Simulation summary

AK13 predicts that tetragonal KLiO in I4/mmm has a theoretical band gap of 4.69 eV.
HSE06 gives hexagonal ScHf5 in P-62m a density of states within about 0.2 eV of the Fermi level of 0.470 states/eV per atom.
vdW-DF-cx gives monoclinic HfSnPt2Se8 in P2/m (+1.2% strain applied along the [100] axis) a volume of 23.6 Å³/atom.
LDA predicts that cubic Cs2CaMgF6 in Fm-3m (remark: doubtful) has a hole mass (harmonic mean over directions) of 1.893 m_e.